Computed values

α-Al₂O₃, aluminum-site sodium (NaAl), charge -2, C3 symmetry; HSE06 at r2SCAN's lattice; interatomic distance d_Na–O from the defect Na, averaged over 3 adjacent O atoms: 2.030 angstrom